Computed values

HSE06 predicts that a nitrogen–oxygen defect pair (N$_{As}$–O$_{As}$) in ZB GaAs (remark: shallow levels aren't counted) has a highest stable charge of 1 e.